Compound & Symmetry & Functional & Result \\
\hline
TeO₃ & No. 52 & hybrid DFT (HSE06) & electronic contribution to the dielectric constant 3.63; refr. index 1.90; birefringence δ 0.156; R (below E_g) 0.097; electronic part of the polarisability (α_el) 5.77 Å³ per formula unit \\
Bi3In5S12 & C2/m & r2SCAN+SOC & σ/τ in the direction of maximum conductivity at zero doping and T = 900 K 0.0014 ×10¹⁸ per Ω m s; undoped σ/τ along the second-best conducting axis at 900 K 0.00025 ×10¹⁸ per Ω m s; undoped electrical conductivity normalised by relaxation time τ (third principal axis, 900 K) 9.6e-05 ×10¹⁸ per Ω m s \\